DFT results

At the r2SCAN level, Sc5MgRu4 (space group No. 123) shows a nearest neighbours (Sc–Ru) of 2.68 Å and a nearest neighbours (Mg–Mg) of 3.22 Å.

According to r2SCAN, TiCo2Ni6 (space group No. 12) has a nearest neighbours (Co–Ni) of 2.43 Å, a nearest neighbours (Ni–Ni) of 2.46 Å and a nearest neighbours (Ti–Ni) of 2.51 Å.